DFT results

| Formula | Symmetry | Case | Method | Median mean free path (MFP) of heat-conducting phonons [nm] | κ-weighted median phonon speed [km s⁻¹] | Median lifetime of the phonons responsible for heat conduction [ps] |
|---|---|---|---|---|---|---|
| monoclinic Cu2HgSiTe2S2 | C2 | 300 K | DFT (r2SCAN) | 53 | 1.7 | 25 |
| cubic Ru2ZrSi | Fm-3m | 300 K | DFT (r2SCAN) | 22 | 2.9 | 8.8 |
| monoclinic LaAlTe3 | C2/m | 300 K | r2SCAN+rVV10 | 28 | 1.7 | 13 |
| Ba2CuWO6 | I4/mmm | at 600 K | DFT (r2SCAN) | 7.4 | 2.6 | 2.9 |
| CuRuF6 | P-1 | at 300 K | DFT (r2SCAN) | 19 | 2.7 | 6.5 |
| Cd2P3I | C2/c | at 600 K | DFT (r2SCAN) | 21 | 1.9 | 11 |
| tetragonal CdSiSb2 | I-42d | 600 K | r2SCAN+rVV10 | 76 | 1.9 | 29 |
| rhombohedral Bi2NiPtO6 | R3 | 600 K | r2SCAN+U | 26 | 2.2 | 11 |
| orthorhombic BaY2Te4 | Cmcm | 300 K | r2SCAN+rVV10 | 9.3 | 1.4 | 7.3 |
| CoAsS | Pmn21 | at 600 K | DFT (r2SCAN) | 43 | 3.5 | 11 |
| CoB2O4 | C2/c | at 300 K | r2SCAN+U | 34 | 4.5 | 6.7 |
| orthorhombic SiAsSe | Pnna | 300 K | r2SCAN+rVV10 | 68 | 2.1 | 29 |
| orthorhombic Gd2HfO5 | Cmcm | 600 K | DFT (r2SCAN) | 23 | 2.6 | 7.1 |
| cubic InAl3As4 | P-43m | 300 K | DFT (r2SCAN) | 280 | 2.5 | 110 |
| monoclinic CrSbO5 | C2/c | 600 K | r2SCAN+U | 18 | 2.9 | 5.4 |
| hexagonal CdS | P6_3mc | 300 K | r2SCAN+rVV10 | 100 | 1.7 | 57 |
| monoclinic Tl2PbHfS4 | C2/c | 300 K | r2SCAN+rVV10 | 21 | 1.4 | 14 |
| orthorhombic SiTe | Cmc2_1 | 300 K | r2SCAN+rVV10 | 28 | 2.1 | 15 |
| orthorhombic KGd2CuSe4 | Cmcm | 300 K | r2SCAN+rVV10 | 28 | 1.8 | 14 |
| NiAl2GeO6 | R3 | at 600 K | r2SCAN+U | 30 | 4.9 | 5.6 |
| monoclinic Ca2RhSnO6 | P2_1/c | 600 K | DFT (r2SCAN) | 16 | 3.4 | 4.1 |
| monoclinic MnHfSe4 | P2/m | 300 K | r2SCAN+rVV10 | 57 | 2.0 | 24 |
| KTe3O6F | R-3 | at 300 K | DFT (r2SCAN) | 5.3 | 1.5 | 3.4 |
| tetragonal CdBeTe2 | I-42d | 600 K | r2SCAN+rVV10 | 67 | 1.9 | 35 |
| Nb2O5 | P212121 | at 600 K | DFT (r2SCAN) | 8.1 | 2.5 | 3.2 |
| tavorite LiFe(PO4)(OH) | - | 300 K | r2SCAN+U | 31 | 3.8 | 7.0 |
| orthorhombic BaDy2MnO5 | Pnma | 300 K | r2SCAN+U | 45 | 2.6 | 13 |
| tetragonal Sr2Fe2OSe2F2 | I4/mmm | 600 K | DFT (r2SCAN) | 4.5 | 2.3 | 2.1 |
| monoclinic Mg3PdO2(BO3)2 | C2/m | 600 K | DFT (r2SCAN) | 19 | 4.0 | 4.6 |
| rhombohedral MgPtSc2O6 | R-3 | 300 K | DFT (r2SCAN) | 52 | 3.5 | 14 |
| Ba6TeSe2S3 | C2/m | at 600 K | r2SCAN+rVV10 | 20 | 1.8 | 9.8 |
| manganese cordierite Mn2Al4Si5O18 | - | 300 K | r2SCAN+U | 57 | 3.7 | 14 |